Relaxed structures from a DFT study of the reaction O-Ti(NMe2)3* + O → O-Ti(NMe2)2(NMeCH2)* + OH (hydrogen abstraction by a radical; following O-H* + Ti(NMe2)4 → O-Ti(NMe2)3* + HNMe2; the grafted Ti is bonded to one O of the surface) on hydroxylated anatase TiO2(001), with 4.7 terminal OH per nm²

They can include metastable forms and reference structures, such as a clean host or a free molecule. Learned potentials proposed many of the starting structures, and made any amorphous part.

A slab (C6H28N3O78Ti37, net moment 1 μB), relaxed in r2SCAN+rVV10 with the first 63 atoms held:
152
Lattice="11.3252 0 0 0 11.3252 0 0 0 30" pbc="T T F"
H 8.209 0.358 6
H 1.219 0.565 6.51
H 5.074 3.08 6.616
O 7.602 0.597 6.709
H 11.316 2.146 6.725
O 0.296 0.587 6.818
O 3.492 0.589 6.821
H 3.692 1.567 6.768
H 7.426 2.144 6.76
O 11.254 3.138 6.788
O 4.137 3.077 6.883
O 7.269 3.125 6.881
O 0.017 5.879 7.621
O 3.733 5.895 7.627
O 7.56 5.909 7.598
O 11.28 9.149 7.622
O 3.805 9.166 7.598
O 7.571 9.197 7.658
Ti 11.31 4.165 8.206
Ti 3.755 10.856 8.22
Ti 7.536 10.867 8.233
Ti 3.772 4.221 8.28
Ti 7.527 4.213 8.252
Ti 11.322 10.812 8.269
Ti -0.001 7.499 8.414
Ti 3.772 7.538 8.405
Ti 7.549 7.511 8.417
O 9.453 11.131 8.65
O 5.666 11.151 8.643
O 1.91 3.917 8.657
O 9.411 4.004 8.693
O 5.644 4.198 8.778
O 5.663 7.532 8.775
O 9.434 7.519 8.785
O 1.884 7.566 8.78
O 1.871 10.9 8.752
O 3.765 3.738 10.233
O 7.541 3.722 10.218
O 11.323 3.737 10.187
O 7.551 11.246 10.197
O 11.315 11.25 10.237
O 3.781 11.277 10.204
O 3.774 7.502 10.328
O 7.546 7.479 10.333
O 11.324 7.494 10.337
Ti 1.874 3.714 10.639
Ti 9.431 3.734 10.633
Ti 5.655 11.305 10.639
Ti 9.438 11.298 10.65
Ti 5.659 3.75 10.664
Ti 1.887 7.501 10.727
Ti 5.658 7.518 10.728
Ti 9.437 7.51 10.728
Ti 1.89 11.271 10.658
O 1.876 1.839 11.058
O 5.665 1.846 11.06
O 9.434 1.844 11.06
O 1.883 5.615 11.093
O 5.657 5.632 11.125
O 9.435 5.617 11.103
O 1.894 9.389 11.119
O 5.66 9.404 11.093
O 9.427 9.398 11.096
O 5.665 11.301 12.635
O 9.416 11.283 12.621
O 1.886 3.724 12.675
O 5.64 3.728 12.692
O 9.451 3.722 12.684
O 1.868 7.51 12.683
O 5.679 7.523 12.7
O 9.426 7.508 12.692
O 1.896 11.295 12.657
Ti 1.878 9.413 13.024
Ti 5.66 9.421 13.015
Ti 9.431 9.404 13.015
Ti 5.647 1.847 13.092
Ti 9.443 1.837 13.062
Ti 1.894 1.852 13.087
Ti 1.871 5.604 13.077
Ti 5.655 5.597 13.084
Ti 9.448 5.584 13.086
O 3.777 9.43 13.427
O 11.309 9.43 13.439
O 0.007 1.812 13.518
O 7.546 1.873 13.535
O 3.776 5.637 13.527
O 7.546 5.601 13.543
O 7.547 9.443 13.456
O 3.766 1.831 13.575
O 11.316 5.603 13.567
O 9.442 1.451 14.983
O 1.899 5.971 15.023
O 9.415 9.334 15.019
O 1.883 9.403 14.996
O 5.669 9.4 15.007
O 5.68 1.596 15.062
O 1.86 1.671 15.111
O 5.647 5.844 15.115
O 9.429 5.885 15.1
Ti 3.765 9.443 15.322
Ti 11.32 9.398 15.341
Ti 3.764 6.115 15.45
Ti 7.543 9.455 15.351
Ti 0 1.382 15.457
Ti 3.781 1.435 15.543
Ti 7.563 1.465 15.458
Ti 0.021 6.081 15.523
Ti 7.566 6.111 15.452
O 3.789 7.787 16.123
O 11.322 11.035 16.14
O 7.553 11.067 16.134
O 0.015 7.767 16.165
O 3.776 11.053 16.165
O 7.473 7.772 16.321
O 7.787 2.633 16.807
O 10.966 2.553 16.854
O 3.852 2.478 16.969
H 10.011 2.597 17.035
H 3.805 3.468 17.017
H 7.658 3.594 16.961
H 0.063 4.064 16.983
O 0.226 5.052 16.973
O 3.494 5.061 16.969
O 7.534 5.326 17.064
H 2.542 5.014 17.168
H 6.557 10.16 17.96
H 8.899 9.267 18.097
Ti 7.345 6.828 18.217
H 10.495 8.534 18.287
H 5.939 4.09 18.358
H 4.363 6.873 18.507
C 4.597 7.926 18.638
N 5.807 8.316 18.647
H 3.773 8.63 18.765
C 9.522 8.673 18.77
C 6.085 9.734 18.847
H 5.169 10.293 19.049
N 8.911 7.391 19.079
H 10.691 6.301 19.327
C 5.859 4.454 19.379
H 4.792 4.586 19.608
N 6.592 5.691 19.552
H 9.667 9.258 19.688
H 6.782 9.842 19.68
C 9.775 6.544 19.879
H 6.245 3.682 20.058
H 9.267 5.613 20.125
H 10.056 7.053 20.811
C 6.476 6.186 20.909
H 7.088 7.078 21.055
H 5.433 6.443 21.152
H 6.798 5.422 21.629

A slab (C6H28N3O78Ti37, net moment 1 μB), relaxed in r2SCAN+rVV10 with the first 63 atoms held:
152
Lattice="11.3252 0 0 0 11.3252 0 0 0 30" pbc="T T F"
H 8.209 0.358 6
H 1.219 0.565 6.51
H 5.074 3.08 6.616
O 7.602 0.597 6.709
H 11.316 2.146 6.725
O 0.296 0.587 6.818
O 3.492 0.589 6.821
H 3.692 1.567 6.768
H 7.426 2.144 6.76
O 11.254 3.138 6.788
O 4.137 3.077 6.883
O 7.269 3.125 6.881
O 0.017 5.879 7.621
O 3.733 5.895 7.627
O 7.56 5.909 7.598
O 11.28 9.149 7.622
O 3.805 9.166 7.598
O 7.571 9.197 7.658
Ti 11.31 4.165 8.206
Ti 3.755 10.856 8.22
Ti 7.536 10.867 8.233
Ti 3.772 4.221 8.28
Ti 7.527 4.213 8.252
Ti 11.322 10.812 8.269
Ti -0.001 7.499 8.414
Ti 3.772 7.538 8.405
Ti 7.549 7.511 8.417
O 9.453 11.131 8.65
O 5.666 11.151 8.643
O 1.91 3.917 8.657
O 9.411 4.004 8.693
O 5.644 4.198 8.778
O 5.663 7.532 8.775
O 9.434 7.519 8.785
O 1.884 7.566 8.78
O 1.871 10.9 8.752
O 3.765 3.738 10.233
O 7.541 3.722 10.218
O 11.323 3.737 10.187
O 7.551 11.246 10.197
O 11.315 11.25 10.237
O 3.781 11.277 10.204
O 3.774 7.502 10.328
O 7.546 7.479 10.333
O 11.324 7.494 10.337
Ti 1.874 3.714 10.639
Ti 9.431 3.734 10.633
Ti 5.655 11.305 10.639
Ti 9.438 11.298 10.65
Ti 5.659 3.75 10.664
Ti 1.887 7.501 10.727
Ti 5.658 7.518 10.728
Ti 9.437 7.51 10.728
Ti 1.89 11.271 10.658
O 1.876 1.839 11.058
O 5.665 1.846 11.06
O 9.434 1.844 11.06
O 1.883 5.615 11.093
O 5.657 5.632 11.125
O 9.435 5.617 11.103
O 1.894 9.389 11.119
O 5.66 9.404 11.093
O 9.427 9.398 11.096
O 5.657 11.301 12.635
O 9.42 11.285 12.621
O 1.883 3.725 12.677
O 5.64 3.727 12.692
O 9.444 3.722 12.685
O 1.865 7.51 12.68
O 5.678 7.521 12.702
O 9.425 7.507 12.694
O 1.892 11.294 12.658
Ti 1.876 9.412 13.023
Ti 5.657 9.418 13.014
Ti 9.433 9.405 13.014
Ti 5.641 1.845 13.092
Ti 9.438 1.836 13.064
Ti 1.891 1.853 13.087
Ti 1.871 5.606 13.079
Ti 5.656 5.593 13.086
Ti 9.443 5.583 13.088
O 3.772 9.421 13.425
O 7.546 9.448 13.446
O 11.31 9.424 13.441
O 0.003 1.811 13.519
O 7.543 1.864 13.535
O 3.776 5.636 13.528
O 7.545 5.607 13.545
O 3.762 1.826 13.573
O 11.313 5.602 13.569
O 9.438 1.466 14.99
O 1.898 6.002 15.017
O 1.882 9.396 15
O 5.667 9.422 15
O 9.414 9.36 15.015
O 5.675 1.622 15.066
O 1.857 1.685 15.112
O 5.651 5.827 15.117
O 9.424 5.875 15.106
Ti 3.762 9.435 15.321
Ti 11.319 9.4 15.343
Ti 7.544 9.473 15.337
Ti 3.766 6.116 15.448
Ti 3.777 1.435 15.545
Ti 11.323 1.388 15.458
Ti 7.557 1.479 15.465
Ti 0.019 6.087 15.519
Ti 7.561 6.117 15.46
O 3.813 7.785 16.12
O 0.002 11.041 16.136
O 7.542 11.082 16.142
O 11.319 7.772 16.174
O 3.776 11.052 16.162
O 7.475 7.791 16.286
O 7.776 2.649 16.814
O 10.966 2.554 16.862
O 3.482 5.038 16.946
O 3.845 2.461 16.985
H 10.01 2.608 17.037
H 3.794 3.452 17.021
H 7.619 3.601 16.988
H 0.073 4.056 16.97
O 0.245 5.044 16.953
O 7.525 5.365 17.099
H 2.53 5 17.151
H 6.596 10.033 18.024
Ti 7.391 6.884 18.221
H 10.357 8.951 18.16
H 8.682 9.505 18.172
C 5.712 9.518 18.39
H 5.771 4.419 18.531
H 4.273 6.745 18.487
N 5.718 8.263 18.583
H 4.821 10.122 18.568
C 9.42 8.921 18.726
H 10.909 6.695 18.873
N 8.988 7.552 18.927
H 3.646 8.326 19
C 4.49 7.637 19.073
C 10.02 6.717 19.513
C 6.003 4.629 19.573
H 9.663 5.693 19.625
N 6.834 5.811 19.703
H 9.583 9.422 19.69
H 6.514 3.753 19.995
H 5.054 4.748 20.116
H 4.647 7.334 20.109
H 10.307 7.099 20.502
C 7.105 6.113 21.091
H 7.737 6.995 21.181
H 7.607 5.268 21.584
H 6.174 6.295 21.649

A slab (C6H28N3O78Ti37, net moment 1 μB), relaxed in r2SCAN+rVV10 with the first 63 atoms held:
152
Lattice="11.3252 0 0 0 11.3252 0 0 0 30" pbc="T T F"
H 8.209 0.358 6
H 1.219 0.565 6.51
H 5.074 3.08 6.616
O 7.602 0.597 6.709
H 11.316 2.146 6.725
O 0.296 0.587 6.818
O 3.492 0.589 6.821
H 3.692 1.567 6.768
H 7.426 2.144 6.76
O 11.254 3.138 6.788
O 4.137 3.077 6.883
O 7.269 3.125 6.881
O 0.017 5.879 7.621
O 3.733 5.895 7.627
O 7.56 5.909 7.598
O 11.28 9.149 7.622
O 3.805 9.166 7.598
O 7.571 9.197 7.658
Ti 11.31 4.165 8.206
Ti 3.755 10.856 8.22
Ti 7.536 10.867 8.233
Ti 3.772 4.221 8.28
Ti 7.527 4.213 8.252
Ti 11.322 10.812 8.269
Ti -0.001 7.499 8.414
Ti 3.772 7.538 8.405
Ti 7.549 7.511 8.417
O 9.453 11.131 8.65
O 5.666 11.151 8.643
O 1.91 3.917 8.657
O 9.411 4.004 8.693
O 5.644 4.198 8.778
O 5.663 7.532 8.775
O 9.434 7.519 8.785
O 1.884 7.566 8.78
O 1.871 10.9 8.752
O 3.765 3.738 10.233
O 7.541 3.722 10.218
O 11.323 3.737 10.187
O 7.551 11.246 10.197
O 11.315 11.25 10.237
O 3.781 11.277 10.204
O 3.774 7.502 10.328
O 7.546 7.479 10.333
O 11.324 7.494 10.337
Ti 1.874 3.714 10.639
Ti 9.431 3.734 10.633
Ti 5.655 11.305 10.639
Ti 9.438 11.298 10.65
Ti 5.659 3.75 10.664
Ti 1.887 7.501 10.727
Ti 5.658 7.518 10.728
Ti 9.437 7.51 10.728
Ti 1.89 11.271 10.658
O 1.876 1.839 11.058
O 5.665 1.846 11.06
O 9.434 1.844 11.06
O 1.883 5.615 11.093
O 5.657 5.632 11.125
O 9.435 5.617 11.103
O 1.894 9.389 11.119
O 5.66 9.404 11.093
O 9.427 9.398 11.096
O 5.66 11.3 12.64
O 9.42 11.285 12.615
O 1.887 3.725 12.675
O 5.635 3.73 12.691
O 9.446 3.721 12.685
O 1.878 7.508 12.687
O 5.678 7.52 12.696
O 9.423 7.51 12.696
O 1.9 11.295 12.658
Ti 1.892 9.414 13.023
Ti 5.663 9.418 13.014
Ti 9.435 9.407 13.013
Ti 9.438 1.836 13.059
Ti 1.895 1.854 13.086
Ti 5.639 1.85 13.087
Ti 1.88 5.605 13.083
Ti 5.651 5.599 13.084
Ti 9.438 5.584 13.09
O 3.784 9.426 13.433
O 11.317 9.434 13.43
O 0.003 1.815 13.52
O 7.543 1.871 13.525
O 3.777 5.636 13.546
O 7.539 5.602 13.546
O 7.551 9.449 13.451
O 3.763 1.83 13.57
O 11.315 5.61 13.559
O 9.435 1.425 14.978
O 1.89 5.944 15.038
O 5.678 9.345 15.009
O 1.888 9.402 14.996
O 9.426 9.393 15.012
O 5.678 1.629 15.062
O 1.855 1.674 15.11
O 5.653 5.858 15.122
O 9.423 5.865 15.096
Ti 0.005 9.422 15.326
Ti 3.775 9.42 15.332
Ti 7.55 9.462 15.343
Ti 7.552 1.467 15.446
Ti 3.777 1.428 15.543
Ti 11.321 1.394 15.453
Ti 0.015 6.087 15.503
Ti 3.767 6.1 15.483
Ti 7.545 6.111 15.466
O 3.761 7.768 16.135
O 11.318 7.779 16.146
O 3.79 11.042 16.143
O 7.515 11.073 16.129
O 0.011 11.046 16.152
O 7.604 7.782 16.311
O 10.926 2.587 16.824
O 7.811 2.654 16.78
H 9.96 2.64 16.947
O 3.84 2.443 16.983
H 3.819 3.435 17.038
H 7.55 3.579 16.968
H 0.01 4.113 17.004
O 3.508 5.011 16.968
O 0.15 5.103 17.003
O 7.546 5.357 17.098
H 2.567 4.983 17.209
H 6.221 9.395 18.045
H 8.564 10.186 17.957
Ti 7.675 6.877 18.227
H 4.586 8.745 18.21
H 9.066 4.179 18.542
H 10.66 6.833 18.49
C 10.454 7.891 18.63
N 9.256 8.318 18.637
C 5.56 8.829 18.704
H 11.296 8.57 18.766
C 9.02 9.742 18.844
N 6.096 7.514 19.013
H 9.952 10.271 19.053
H 4.247 6.541 19.235
C 9.115 4.578 19.552
H 5.43 9.416 19.623
N 8.343 5.796 19.655
H 8.323 9.869 19.675
H 10.173 4.748 19.802
C 5.175 6.712 19.793
H 5.616 5.742 20.022
H 8.734 3.819 20.249
H 4.923 7.219 20.735
C 8.392 6.336 20.998
H 7.764 7.223 21.086
H 9.421 6.614 21.278
H 8.047 5.592 21.729

A slab (C6H28N3O78Ti37, net moment 1 μB), relaxed in r2SCAN+rVV10 with the first 63 atoms held:
152
Lattice="11.3252 0 0 0 11.3252 0 0 0 30" pbc="T T F"
H 8.209 0.358 6
H 1.219 0.565 6.51
H 5.074 3.08 6.616
O 7.602 0.597 6.709
H 11.316 2.146 6.725
O 0.296 0.587 6.818
O 3.492 0.589 6.821
H 3.692 1.567 6.768
H 7.426 2.144 6.76
O 11.254 3.138 6.788
O 4.137 3.077 6.883
O 7.269 3.125 6.881
O 0.017 5.879 7.621
O 3.733 5.895 7.627
O 7.56 5.909 7.598
O 11.28 9.149 7.622
O 3.805 9.166 7.598
O 7.571 9.197 7.658
Ti 11.31 4.165 8.206
Ti 3.755 10.856 8.22
Ti 7.536 10.867 8.233
Ti 3.772 4.221 8.28
Ti 7.527 4.213 8.252
Ti 11.322 10.812 8.269
Ti -0.001 7.499 8.414
Ti 3.772 7.538 8.405
Ti 7.549 7.511 8.417
O 9.453 11.131 8.65
O 5.666 11.151 8.643
O 1.91 3.917 8.657
O 9.411 4.004 8.693
O 5.644 4.198 8.778
O 5.663 7.532 8.775
O 9.434 7.519 8.785
O 1.884 7.566 8.78
O 1.871 10.9 8.752
O 3.765 3.738 10.233
O 7.541 3.722 10.218
O 11.323 3.737 10.187
O 7.551 11.246 10.197
O 11.315 11.25 10.237
O 3.781 11.277 10.204
O 3.774 7.502 10.328
O 7.546 7.479 10.333
O 11.324 7.494 10.337
Ti 1.874 3.714 10.639
Ti 9.431 3.734 10.633
Ti 5.655 11.305 10.639
Ti 9.438 11.298 10.65
Ti 5.659 3.75 10.664
Ti 1.887 7.501 10.727
Ti 5.658 7.518 10.728
Ti 9.437 7.51 10.728
Ti 1.89 11.271 10.658
O 1.876 1.839 11.058
O 5.665 1.846 11.06
O 9.434 1.844 11.06
O 1.883 5.615 11.093
O 5.657 5.632 11.125
O 9.435 5.617 11.103
O 1.894 9.389 11.119
O 5.66 9.404 11.093
O 9.427 9.398 11.096
O 5.653 11.301 12.636
O 9.419 11.286 12.612
O 1.886 3.726 12.674
O 5.652 3.733 12.693
O 9.425 3.724 12.688
O 1.876 7.507 12.687
O 5.664 7.519 12.7
O 9.432 7.508 12.698
O 1.901 11.297 12.657
Ti 1.89 9.413 13.02
Ti 5.656 9.42 13.013
Ti 9.432 9.409 13.01
Ti 5.643 1.849 13.09
Ti 9.43 1.835 13.061
Ti 1.896 1.855 13.085
Ti 1.876 5.604 13.083
Ti 5.652 5.603 13.091
Ti 9.436 5.586 13.095
O 3.776 9.431 13.428
O 7.546 9.446 13.433
O 11.318 9.443 13.42
O 0.001 1.82 13.515
O 7.542 1.85 13.528
O 3.781 5.644 13.548
O 3.764 1.839 13.571
O 11.31 5.614 13.555
O 7.535 5.652 13.569
O 9.437 1.413 14.975
O 1.884 5.906 15.04
O 1.883 9.383 14.993
O 5.666 9.366 14.999
O 9.43 9.395 14.999
O 5.677 1.608 15.063
O 1.854 1.672 15.106
O 9.426 5.788 15.116
O 5.652 5.775 15.162
Ti 0 9.414 15.312
Ti 3.77 9.416 15.326
Ti 7.546 9.427 15.324
Ti 11.322 1.383 15.441
Ti 3.778 1.423 15.541
Ti 7.552 1.413 15.455
Ti 0.009 6.063 15.505
Ti 3.767 6.075 15.483
Ti 7.548 6.073 15.496
O 3.768 7.751 16.11
O 11.304 7.758 16.126
O 0.016 11.033 16.145
O 3.768 11.038 16.139
O 7.526 11.04 16.136
O 7.576 7.739 16.18
O 7.81 2.57 16.82
O 10.931 2.582 16.811
H 9.963 2.63 16.918
O 3.836 2.44 16.983
H 3.8 3.432 17.039
H 7.564 3.507 16.958
H 0.012 4.111 17.015
O 3.479 5.007 16.984
O 0.152 5.1 17.032
H 2.531 4.974 17.196
O 7.597 5.231 17.159
H 5.702 7.52 17.66
H 7.789 9.42 18.198
H 9.413 10.1 18.434
H 10.952 6.857 18.481
Ti 7.973 6.28 18.589
C 10.523 7.853 18.551
H 11.189 8.715 18.558
H 8.915 3.41 18.746
H 4.508 6.777 18.723
C 5.39 7.426 18.701
N 9.261 7.994 18.651
C 8.706 9.341 18.777
H 5.1 8.427 19.048
H 10.484 3.811 19.471
N 6.464 6.89 19.524
C 9.398 3.861 19.611
N 8.96 5.234 19.784
H 8.444 9.516 19.822
H 9.138 3.266 20.496
C 6.072 6.743 20.907
C 9.475 5.831 20.999
H 10.574 5.864 20.982
H 5.186 6.101 20.991
H 9.11 6.852 21.126
H 5.814 7.717 21.345
H 6.871 6.297 21.497
H 9.173 5.25 21.88

A slab (C6H29N3O78Ti37), relaxed in r2SCAN+rVV10 with the first 63 atoms held:
153
Lattice="11.3252 0 0 0 11.3252 0 0 0 27.5" pbc="T T F"
H 8.209 0.358 6
H 1.219 0.565 6.51
H 5.074 3.08 6.616
O 7.602 0.597 6.709
H 11.316 2.146 6.725
O 0.296 0.587 6.818
O 3.492 0.589 6.821
H 3.692 1.567 6.768
H 7.426 2.144 6.76
O 11.254 3.138 6.788
O 4.137 3.077 6.883
O 7.269 3.125 6.881
O 0.017 5.879 7.621
O 3.733 5.895 7.627
O 7.56 5.909 7.598
O 11.28 9.149 7.622
O 3.805 9.166 7.598
O 7.571 9.197 7.658
Ti 11.31 4.165 8.206
Ti 3.755 10.856 8.22
Ti 7.536 10.867 8.233
Ti 3.772 4.221 8.28
Ti 7.527 4.213 8.252
Ti 11.322 10.812 8.269
Ti -0.001 7.499 8.414
Ti 3.772 7.538 8.405
Ti 7.549 7.511 8.417
O 9.453 11.131 8.65
O 5.666 11.151 8.643
O 1.91 3.917 8.657
O 9.411 4.004 8.693
O 5.644 4.198 8.778
O 5.663 7.532 8.775
O 9.434 7.519 8.785
O 1.884 7.566 8.78
O 1.871 10.9 8.752
O 3.765 3.738 10.233
O 7.541 3.722 10.218
O 11.323 3.737 10.187
O 7.551 11.246 10.197
O 11.315 11.25 10.237
O 3.781 11.277 10.204
O 3.774 7.502 10.328
O 7.546 7.479 10.333
O 11.324 7.494 10.337
Ti 1.874 3.714 10.639
Ti 9.431 3.734 10.633
Ti 5.655 11.305 10.639
Ti 9.438 11.298 10.65
Ti 5.659 3.75 10.664
Ti 1.887 7.501 10.727
Ti 5.658 7.518 10.728
Ti 9.437 7.51 10.728
Ti 1.89 11.271 10.658
O 1.876 1.839 11.058
O 5.665 1.846 11.06
O 9.434 1.844 11.06
O 1.883 5.615 11.093
O 5.657 5.632 11.125
O 9.435 5.617 11.103
O 1.894 9.389 11.119
O 5.66 9.404 11.093
O 9.427 9.398 11.096
O 5.654 11.301 12.628
O 9.437 11.279 12.601
O 1.884 3.727 12.672
O 5.657 3.729 12.691
O 9.428 3.722 12.685
O 1.875 7.513 12.666
O 5.671 7.521 12.697
O 9.421 7.503 12.698
O 1.889 11.295 12.658
Ti 1.88 9.416 13.039
Ti 5.663 9.421 13.032
Ti 9.43 9.401 13.032
Ti 9.441 1.829 13.068
Ti 1.896 1.863 13.105
Ti 5.66 1.851 13.108
Ti 1.876 5.615 13.091
Ti 5.667 5.602 13.124
Ti 9.415 5.578 13.133
O 3.772 9.421 13.423
O 7.549 9.44 13.434
O 11.317 9.406 13.434
O 0.005 1.832 13.508
O 7.551 1.842 13.513
O 3.773 5.62 13.526
O 3.769 1.836 13.561
O 7.538 5.613 13.587
O 11.308 5.599 13.552
O 9.45 1.354 14.943
O 1.888 6.072 14.973
O 1.883 9.387 14.987
O 5.661 9.442 14.978
O 9.432 9.432 14.988
O 5.686 1.611 15.054
O 1.857 1.703 15.095
O 5.625 5.826 15.113
O 9.435 5.789 15.127
Ti 3.772 9.44 15.339
Ti 7.547 9.426 15.361
Ti 11.32 9.394 15.357
Ti 3.782 1.447 15.548
Ti 7.571 1.391 15.469
Ti 11.315 1.376 15.461
Ti 0.01 6.072 15.507
Ti 3.757 6.117 15.473
Ti 7.537 6.06 15.592
O 3.802 7.792 16.117
O 7.536 7.773 16.148
O 0.046 11.039 16.144
O 3.753 11.069 16.143
O 11.284 7.763 16.159
O 7.529 11.043 16.181
O 10.886 2.547 16.823
O 7.901 2.564 16.769
H 7.674 3.53 16.892
H 0.091 4.015 16.922
O 0.362 4.98 16.881
O 3.367 5.018 16.905
O 3.851 2.485 16.969
H 9.922 2.591 16.989
H 3.744 3.475 17.013
H 2.405 4.981 17.082
O 7.432 5.087 17.072
H 5.97 7.696 18.319
H 10.225 6.952 18.412
H 4.249 7.315 18.429
H 9.819 5.252 18.651
H 5.755 3.076 18.815
H 6.965 1.818 19.048
Ti 7.204 5.362 18.994
C 5.187 7.329 18.993
C 9.822 6.234 19.138
C 6.503 2.694 19.519
N 5.512 6.009 19.501
H 8.735 8.692 19.453
N 8.49 6.603 19.573
H 3.532 5.328 19.686
N 7.495 3.706 19.836
H 5.082 8.055 19.812
H 10.521 6.174 19.984
H 9.098 2.39 20.203
C 8.426 7.914 20.167
C 4.444 5.44 20.288
H 5.97 2.365 20.422
H 7.413 8.134 20.502
C 8.556 3.217 20.683
H 4.729 4.462 20.672
H 9.264 4.015 20.905
H 9.095 7.983 21.035
H 4.202 6.087 21.142
H 8.158 2.841 21.635

A slab (C6H29N3O78Ti37), relaxed in r2SCAN+rVV10 with the first 63 atoms held:
153
Lattice="11.3252 0 0 0 11.3252 0 0 0 27.5" pbc="T T F"
H 8.209 0.358 6
H 1.219 0.565 6.51
H 5.074 3.08 6.616
O 7.602 0.597 6.709
H 11.316 2.146 6.725
O 0.296 0.587 6.818
O 3.492 0.589 6.821
H 3.692 1.567 6.768
H 7.426 2.144 6.76
O 11.254 3.138 6.788
O 4.137 3.077 6.883
O 7.269 3.125 6.881
O 0.017 5.879 7.621
O 3.733 5.895 7.627
O 7.56 5.909 7.598
O 11.28 9.149 7.622
O 3.805 9.166 7.598
O 7.571 9.197 7.658
Ti 11.31 4.165 8.206
Ti 3.755 10.856 8.22
Ti 7.536 10.867 8.233
Ti 3.772 4.221 8.28
Ti 7.527 4.213 8.252
Ti 11.322 10.812 8.269
Ti -0.001 7.499 8.414
Ti 3.772 7.538 8.405
Ti 7.549 7.511 8.417
O 9.453 11.131 8.65
O 5.666 11.151 8.643
O 1.91 3.917 8.657
O 9.411 4.004 8.693
O 5.644 4.198 8.778
O 5.663 7.532 8.775
O 9.434 7.519 8.785
O 1.884 7.566 8.78
O 1.871 10.9 8.752
O 3.765 3.738 10.233
O 7.541 3.722 10.218
O 11.323 3.737 10.187
O 7.551 11.246 10.197
O 11.315 11.25 10.237
O 3.781 11.277 10.204
O 3.774 7.502 10.328
O 7.546 7.479 10.333
O 11.324 7.494 10.337
Ti 1.874 3.714 10.639
Ti 9.431 3.734 10.633
Ti 5.655 11.305 10.639
Ti 9.438 11.298 10.65
Ti 5.659 3.75 10.664
Ti 1.887 7.501 10.727
Ti 5.658 7.518 10.728
Ti 9.437 7.51 10.728
Ti 1.89 11.271 10.658
O 1.876 1.839 11.058
O 5.665 1.846 11.06
O 9.434 1.844 11.06
O 1.883 5.615 11.093
O 5.657 5.632 11.125
O 9.435 5.617 11.103
O 1.894 9.389 11.119
O 5.66 9.404 11.093
O 9.427 9.398 11.096
O 5.654 11.301 12.628
O 9.439 11.278 12.6
O 1.885 3.727 12.671
O 5.657 3.729 12.691
O 9.428 3.722 12.685
O 1.876 7.513 12.665
O 5.671 7.521 12.697
O 9.421 7.503 12.698
O 1.888 11.295 12.657
Ti 1.881 9.416 13.039
Ti 5.663 9.42 13.032
Ti 9.43 9.401 13.032
Ti 9.44 1.83 13.067
Ti 1.894 1.864 13.104
Ti 5.658 1.851 13.107
Ti 1.879 5.616 13.091
Ti 5.668 5.6 13.125
Ti 9.417 5.579 13.134
O 3.772 9.421 13.423
O 7.549 9.441 13.433
O 11.318 9.405 13.435
O 0.006 1.833 13.507
O 7.553 1.842 13.512
O 3.773 5.621 13.526
O 3.769 1.836 13.559
O 7.538 5.614 13.588
O 11.308 5.6 13.552
O 9.451 1.347 14.941
O 1.889 6.077 14.973
O 1.884 9.383 14.988
O 5.661 9.441 14.978
O 9.432 9.432 14.987
O 5.686 1.615 15.054
O 1.857 1.699 15.093
O 5.625 5.825 15.114
O 9.436 5.789 15.127
Ti 3.771 9.44 15.341
Ti 7.547 9.426 15.36
Ti 11.32 9.392 15.358
Ti 3.782 1.447 15.546
Ti 7.573 1.391 15.466
Ti 11.315 1.373 15.461
Ti 0.01 6.072 15.507
Ti 3.757 6.118 15.475
Ti 7.537 6.059 15.593
O 3.804 7.792 16.121
O 7.537 7.773 16.146
O 0.047 11.037 16.146
O 3.754 11.069 16.143
O 11.282 7.761 16.161
O 7.528 11.044 16.18
O 10.884 2.545 16.82
O 7.911 2.567 16.763
H 7.68 3.531 16.89
H 0.095 4.013 16.92
O 0.368 4.977 16.878
O 3.365 5.018 16.905
O 3.844 2.486 16.967
H 9.919 2.591 16.981
H 3.736 3.477 17.009
H 2.402 4.983 17.082
O 7.434 5.088 17.075
H 4.311 7.363 18.431
H 6.043 7.699 18.35
H 10.269 6.874 18.498
H 9.823 5.176 18.657
H 5.68 3.101 18.77
H 6.849 1.799 18.964
Ti 7.198 5.329 19
C 5.24 7.349 19.009
C 9.844 6.134 19.188
C 6.417 2.676 19.461
N 5.524 6.017 19.512
N 8.515 6.513 19.626
H 8.827 8.596 19.633
H 3.527 5.38 19.675
N 7.442 3.646 19.803
H 5.142 8.072 19.832
H 10.533 6.02 20.036
H 9 2.267 20.12
C 4.435 5.471 20.286
C 8.476 7.79 20.293
H 5.876 2.339 20.356
C 8.489 3.097 20.629
H 7.462 8.021 20.615
H 4.695 4.486 20.671
H 9.226 3.863 20.87
H 4.199 6.12 21.14
H 9.125 7.788 21.18
H 8.084 2.704 21.571
